Calculated properties

monoclinic HfO₂ (P21/c) alloyed with Y and V at 6.25% and 6.25% of the metal sites, respectively, fully relaxed, single Hf₂₈Y₂V₂O₆₄ SQS; HSE06 on r2SCAN+rVV10 geometries (remark: not checked against measurements); ΔE vs. Pca2_1: -59.3 meV per formula unit
missing O atom with H added, near the boundary of amorphous La₂O₃ on amorphous SiO₂, distance from interface 1 into the amorphous La₂O₃: 3.1 Å; DFT-HSE06 (remark: one site in one model; a metastable level; the passivant doesn't stay bonded at the defect; includes a wider rearrangement of the stack; its depth differs with its charge; this method missed its lab check); +2/+1 CTL referenced to the VBM of amorphous La₂O₃: 2.19 eV
AlH2Cl adsorbed on Al-terminated NiAl(100); r2SCAN+rVV10//rev-vdW-DF2 (remark: the same calculation in rev-vdW-DF2 missed its lab check); energy of adsorption (negative = exothermic): -2.98 eV; E_form (ref. Al(s), HCl(g), H₂(g)): -3.08 eV
single Mo-for-Si substitution 5.0 Å under the mixed Ni–Si termination of NiSi(010), crystal axes b, a, c in order of increasing length; RPBE on rescaled rev-vdW-DF2 geometries (remark: the same calculation in rev-vdW-DF2 missed its lab check on pure metals); substitutional formation energy E_form (Mo supplied by solid molybdenum, Si removed to solid silicon): 2.80 eV
bond scission in Ni(CO)₄* to give Ni(CO)₃* and CO* on Si-terminated NiSi₂(111) with a pre-existing Cl adlayer of 7.8 atoms per nm², periodic surface cell of 1.15 square nanometres; harmonic transition-state theory on rev-vdW-DF2 (remark: this method missed its lab check on clean surfaces' barriers; no saddle was found on the path; may be too fast, as any rise to the separated fragments isn't counted); base-10 logarithm of the forward reaction rate constant in s⁻¹ at 200 °C: 2.6; base-10 logarithm of the forward reaction rate constant in s⁻¹ at 300 °C: 5.1; base-10 logarithm of the forward reaction rate constant in s⁻¹ at 400 °C: 6.8; log10 γ (reaction probability per gas-phase collision with the surface, no blocking by the layer, 300 °C): -8.9
reaction Rh(cod)(Cp)* + O* → Rh(cyclo[CH2CH2CHCHCH2CHCHCH])(Cp)* + OH* on Rh(211) precovered with 7.9 O per nm², 1.78 nm² cell, cod: 1,5-cyclooctadiene; r2SCAN+rVV10//rev-vdW-DF2 (remark: the same calculation in rev-vdW-DF2 missed its lab check on clean surfaces' barriers; the barrier may be too high, as the path starts above the reactants' lowest state; the layer rearranges into a higher form than its reference, and a lower one may exist; the slab's lower magnetic state isn't used; the clean surface's cell may differ in width; it binds differently on the clean surface); ETS(covered) − ETS(clean), both relative to the gas phase: 3.22 eV
intermediate along the gas-phase ligand metathesis TaBr₅ + Al(N(CH₃)₂)3 → Ta(N(CH₃)₂)Br₄ + Al(N(CH₃)₂)2Br, in the singlet state, with the new bonds and those yet to be cleaved; ωB97X-D3(BJ); Ta–Br separation for the bond that undergoes scission in the reaction: 2.67 Å; Ta-Br MBO (bond broken on reaction): 0.67; Al–N separation for the bond that undergoes scission in the reaction: 1.98 Å; Al-N MBO (bond broken on reaction): 0.57; Ta–N distance (bond formed in the reaction): 2.22 Å; Ta-N Mayer bond order (bond formed by the reaction): 0.66
glassy Ga₂O₃, O atom (bonded to 3 Ga; 3.81 Å from the defect) at interstitial H (charge -1; as a hydroxyl; nearest metals Ga at 2.4 Å, Ga at 2.5 Å, Ga at 2.7 Å, Ga at 2.7 Å and Ga at 2.8 Å); DFT-r2SCAN (remark: not checked against measurements; a learned potential made the glass; metals trap two of the electrons; without the cell's charged background, about 0.2 eV higher per unit of positive charge; with the core hole its sign may differ); initial-state chemical shift of the O 1s binding energy from its mean in the defect-free film: -0.23 eV; change in the atom's initial-state O 1s binding energy on introducing the defect: 0.07 eV
bare Mo(110), Cl atom (bonded to Si) of intact adsorbed SiH3Cl, coverage 0.89 per nm²; r2SCAN+rVV10 (remark: at best metastable, as a reacted form is lower); bonded Cl–Si distance: 2.06 Å; vertical offset Δz from the highest non-H atom of the pre-adsorption surface: 3.9 Å
SiC in F-43m, Fe on Si's site at the C core of the Lomer edge dislocation, Burgers vector 1/2⟨110⟩, line along ⟨110⟩, glide plane (001), core structure: 5/7 ring, one defect per 12.3 Å of line; HSE06 on r2SCAN geometries (remark: not checked against measurements; the crystal between the cell's cores is strongly sheared); most stable charge state at the dislocation core with the Fermi level at mid-gap: -1 e; stable q (bulk site, EF − EV = Eg/2): -1 e; charge transition level ε(+1/-1) at the dislocation core, relative to the bulk VBM: 0.67 eV; bulk defect level (+2/+1) above Ev: 0.12 eV; bulk defect level (+1/0) above Ev: 0.57 eV; bulk defect level (0/-1) above Ev: 0.97 eV
Ir(111) (clean surface), ordered monolayer of the thiol C7H8S (R-SH → RS* + ½ H2, R = benzyl), grafting density 5.24 molecules/nm², 2 per simulation cell; optB88-vdW on rev-vdW-DF2 geometries (remark: this kind of calculation missed its lab check; such changes were mostly too negative; noisy by about 0.05 eV); work function difference (coated minus uncoated): -2.08 eV
a-Si₃N₄ with F and NH after structural rearrangement, one impact of a neutral 5 eV O atom, incident along the surface normal, aim point 0.1 Å from the topmost Si, trajectory 0.69 Å from F (0.6 Å above the top) and 0.10 Å from Si (0.8 Å below the top), T = 0 K, depth measured down from the topmost host atom (negative above); r2SCAN molecular dynamics (remark: the total energy wasn't well conserved; one trajectory, not a mean; a learned potential made the glass); slab kinetic energy at 67.2 fs: 1.86 eV; slab kinetic energy at 70.2 fs: 2.70 eV; slab kinetic energy at 121.2 fs: 2.43 eV; slab kinetic energy at 143.7 fs: 2.48 eV; slab kinetic energy at 181.2 fs: 3.70 eV; slab kinetic energy at 257.7 fs: 2.99 eV
cubic In₂O₃ (space group Ia-3) in which Mn replaces 3.12% of the In atoms (9.5×10²⁰ cm⁻³), periodic supercell, dopant charge state q = 0, site next to 6 O, undoped r2SCAN cell parameters, site point group 2, SOC not included; LAK on r2SCAN geometries (remark: not checked against measurements; another form is close in energy, and other methods may prefer it); ΔEV on doping (host-core aligned): 0.013 eV; remaining spectral weight at the top of the valence band: 81 %; percentage contribution of manganese to the valence band maximum (VBM): 1.9 %; valence band edge spin splitting (minority minus majority): 0.032 eV; EC(doped) − EC(undoped) with the host cores aligned: 0.072 eV; unfolded weight at the conduction band edge Ec: 98 %
cubic gallium phosphide, silicon-vacancy pair (SiGa–VGa), charge -1, spin 1/2, about C1 symmetry, nucleus: Ga with 4 P at 2.35 to 2.38 Å, 2.35 Å from the atom with the most spin; PBEsol on HSE06 geometries (remark: the isotropic part lacks core polarization); Fermi contact term for ⁶⁹Ga: -25.0 MHz; anisotropic part (A∥ − a_iso)/2 of the ⁶⁹Ga hyperfine interaction: 2.30 MHz
a-Ta₂O₅ with OH coverage of 4.7 nm⁻², Zr atom (in C7H12NOZr; bonded to O, N and 5 C, and to O of the surface) of the adsorbed product of the step O-Zr(C5H5)(NMe2)2* + H2O → O-Zr(C5H5)(NMe2)(OH)* + HNMe2 (earlier: ZrCp(NMe2)3 binds at O-H and loses NMe2 as HNMe2), at a coverage of 0.79/nm²; HSE06 ΔSCF on r2SCAN+rVV10 geometries (remark: not checked against measurements; one small patch, and a learned potential made the glass; the surface is metastable, as it has a lower form; the product may have lower forms; less sure for a transition metal in a compound); zirconium 3d5/2 core-level binding-energy shift relative to gas-phase CpZr(NMe2)3 Zr bonded to 3 N and 5 C: 0.41 eV
protonolysis reaction SiH₂F₂(g) + H₂(g) → SiH₃F(g) + HF(g); CCSD(T)//ωB97X-D3(BJ) (remark: the same calculation in ωB97M-V missed its lab check on activation energies); enthalpy of activation at 298 K (singlet pathway, from separated reactants): 256.3 kJ mol⁻¹